Calculated properties

r²SCAN run on Rh7Ga (Fm-3m), neutral B_i defect, 32-atom cell, Ga-rich (remark: doubtful) finished: formation energy E_f = 0.27 eV
evGW0@r2SCAN run on Sn8GeSi7 (P-4) finished: calculated widest DOS gap near the Fermi level EF = 0.433 eV, calculated energy separation between the highest filled and lowest empty states = 0.433 eV
OFR2 run on CuCo2Te4 (I4_1/amd), Sb_Te defect, 1 in 16 finished: density of states within about 0.4 eV of the Fermi energy = 0.403 states/eV per atom
rev-vdW-DF2 run on SnGeB4O6F4 (Cm) finished: mixing energy relative to SnB2O3F2 and GeB2O3F2 in the P31m structure = 1.233 meV per atom, orientationally averaged effective hole mass (harmonic average) = 1.910 m_0
HSE06+D3(BJ) run on ZrSnPtSe6 (P3m1) finished: calculated widest DOS gap near the Fermi level EF = 0.466 eV, calculated energy separation between the highest filled and lowest empty states = 0.466 eV
r2SCAN+SOC run on Ti2Ru4PtAl3 (Cm), Zn_Al defect (next to 3 Al, 8 Ru and 3 Ti), 1 in 9 finished: density of states within about 0.4 eV of the Fermi energy = 0.396 states/eV per atom
MS2 run on RaI3Br (P1) (remark: doubtful: it includes the strain energy of another functional's geometry) finished: ΔEf = -1.34 eV atom⁻¹
rev-vdW-DF2 run on In3Te4 (R-3m), Mg_In defect (site 2 of 2), 1 in 12 (remark: doubtful) finished: density of states within about 0.4 eV of the Fermi energy = 0.262 states/eV per atom
vdW-DF-C09 run on SrCaS2 (I4_1/amd) finished: ΔEf = -2.48 eV atom⁻¹
PET-OMat-S (machine-learned potential) run on In2Ga2Al2P3N3 (Pmm2) finished: mixing energy relative to InGaAlN3 and InGaAlP3 in the Pmm2 structure = 200.7 meV per atom
r²SCAN run on CoCu8 (I4/mmm), (101) surface, 9.7 Å film finished: surface energy γ = 1.90 J/m2
HSE06 run on Ca3Ga4Si2 (110) surface (C2/m), 7.8 Å film finished: WF = 4.09 eV
HSE06 run on Cs2LiPO4 (Cmc2_1), Pt_Li defect, 1 in 4 finished: lattice parameter a = 5.926 Å, b-axis lattice constant = 12.31 Å, c lattice constant = 8.462 Å, average distance from the dopant site to its 4 nearest neighbors = 2.492 Å, atomic volume change ΔΩ/Ω0 = 6.375 %
r²SCAN run on SrPdP (Amm2) finished: V/N = 22.0 Å^3/atom
r²SCAN run on NbRhSb (110) surface (F-43m), 8.7 Å film finished: mean nearest-neighbor separation = 2.581 Å, slab thickness d between the centres of the outermost atoms = 6.994 Å, minimum nearest-neighbour distance = 2.475 Å
PET-OMAD-S+D3(BJ) (machine-learned potential) run on TaTe4Cl (C2/c) finished: G_VRH = 17.13 GPa, Young's modulus E in the Hill approximation = 44.76 GPa, highest phonon frequency at q = 0 for the cell used in the calculation = 219.1 1/cm, ν (Hill average) = 0.306
HSE06 run on Mo2AsP (Pmc2_1) finished: density of states within about 0.4 eV of the Fermi energy = 0.394 states/eV per atom, G_VRH = 115.1 GPa, Young's modulus E in the Hill approximation = 292.1 GPa, highest phonon frequency at q = 0 for the cell used in the calculation = 397.5 1/cm, mixing energy relative to MoAs and MoP in the Pnma structure = 23.83 meV per atom, ν (Hill average) = 0.269
r²SCAN run on AuGaS2 (R-3m), (11-20) surface, 5.4 Å film (remark: doubtful: the cell's symmetry or starting geometry may have kept it from a lower structure) finished: surface energy γ = 0.45 J/m2
r2SCAN+rVV10 run on dicobalt germanide (100) surface (Pnma), 9.9 Å film finished: WF = 4.62 eV
PET-MAD-S 1.6 (machine-learned potential) run on Hf3Ti2W (Cmmm) finished: bulk elastic modulus = 106 GPa
TASK run on Sr2Cu6As5 (I4/mmm) finished: density of states within about 0.4 eV of the Fermi energy = 0.254 states/eV per atom
MACE-MPA-0 (machine-learned potential) run on Fe5Co3B8 (Pm), neutral V_Co defect (site 2 of 3), 32-atom cell, from the pure elements finished: formation energy E_f = 1.55 eV
HSE06 run on Ba2Ca7Se3Te6 (Cm) finished: average distance from Ca to its 6 nearest neighbors = 3.167 Å, average distance from Ba to its 6 nearest neighbors = 3.329 Å
HSE06 run on Ca3Au4Zn2In2 (P-3m1), neutral In-on-Au antisite (8-fold site), 33-atom cell, from the pure elements (remark: doubtful: it includes the strain energy of another functional's geometry) finished: formation energy E_f = 0.98 eV